Computed values

LDA predicts that Zr2TiPt (P4/mmm) has a volume of 18 Å³ per atom.